DFT results

Task: estimate the GAM result for a V_Si⁰ center (site 1 of 2) in TiMo2Si2C5 (R3m) (40-atom cell, from the pure elements) (remark: doubtful: it includes the strain energy of another functional's geometry).
Answer: defect formation enthalpy ΔH_f 4.92 eV

Q: What does r²SCAN+SOC give for a neutral Au vacancy (site 3 of 3) in Hf3Au5 (P4/mmm) (32-atom cell, Au-rich) (remark: doubtful: it includes the strain energy of another functional's geometry)?
A: The defect formation enthalpy ΔH_f is 1.50 eV.

Task: estimate the r2SCAN result for a Ge_Si⁰ center (next to 2 Ge and 2 Si) in SnGeSi4 (I-4m2) (30-atom cell, from the pure elements).
Answer: defect formation enthalpy ΔH_f -0.02 eV

Task: estimate the PET-OMat-S (machine-learned potential) result for a V_Sc⁰ center in ScRhNi4 (F-43m) (24-atom cell, from the pure elements).
Answer: defect formation enthalpy ΔH_f 4.74 eV